SevenNet-l3i5 (machine-learned potential) predicts that TiWC (P3m1) has a C44 of 83.48 GPa, a ν_H of 0.336, a v_L (polycrystal) of 5.619 km/s, a shear sound speed (polycrystalline) of 2.795 km/s and a Debye temperature from elastic wave velocities of 401.0 K.
SevenNet-l3i5 (machine-learned potential) predicts that Y2ScAlO6 (R-3) has a C44 of 51.48 GPa, a ν_H of 0.291, a v_L (polycrystal) of 6.869 km/s, a shear sound speed (polycrystalline) of 3.728 km/s and a Debye temperature from elastic wave velocities of 545.8 K.